DFT results

Formula; Space group; Case; Method; Length of lattice vector a [angstrom]; Unit-cell edge length c [angstrom]; Density [g/cm3]; Mean distance to the closest neighbouring atom [angstrom]; Shortest Sn–neighbor distance in the first coordination shell [angstrom]; Distance from Sn to its farthest first-shell neighbor [angstrom]
GeSi3C3Sn; P3m1; -0.8% uniaxial strain along [11-20]; DFT (PBE); 3.402; 11.42; 4.545; 1.967; 2.129; 2.131